Simulation summary

1. Mg$_2$ScWS$_5$O (P1): DFT-PBEsol bulk modulus K 81 GPa